DFT-r2SCAN predicts that monoclinic Al2Ga3N4As (Cm, No. 8) has a mean As-site bond distance (CN = 4) of 2.323 angstrom.
DFT (LDA) predicts that Sc2AlN3 (P-3m1) has a ΔH_f of -2.06 eV atom⁻¹.
DFT-PBEsol predicts that trigonal InZnCsBr6 (P312, No. 149) has a ΔH_f of -1.20 eV atom⁻¹.
DFT-HSE06 predicts that rhombohedral SnRbP (R3m, No. 160) (remark: without LO-TO splitting) has a highest Γ-point phonon frequency of 305 1/cm.
DFT-r2SCAN predicts that rhombohedral Mo2VTiO6 (R3, No. 146) ((0001) biaxial strain, ε = +1.2%) (remark: doubtful) has a magnetic moment per atom of 0.10 μB per atom.
PET-OMAD-S+D3(BJ) (machine-learned potential) predicts that gamma-H4NBr (under uniaxial strain of +1.5% in the [100] direction, other dimensions fixed) (remark: without LO-TO splitting) has a highest Γ-point phonon frequency of 3107 1/cm. Experimentally, unstrained H4NBr (phase II, disordered cubic (CsCl type), P-43m) has a highest zone-centre phonon of 3135 cm⁻¹ (single crystal, 300 K, F2 N-H stretch (nu3), highest Raman-active fundamental, Raman scattering).
MACE-MPA-0 (machine-learned potential) gives trigonal NbHfSi2C4 (P3m1, No. 156) ((0001)-plane biaxial strain: -2.25%, cell clamped out of plane) an energy relative to the unstrained structure of 14.98 meV/atom and a mean in-plane normal stress in the tension-positive convention of -8.681 GPa.
DFT-HSE06 gives MgZr3N (Pmmm) a V/N of 19.0 Å^3/atom.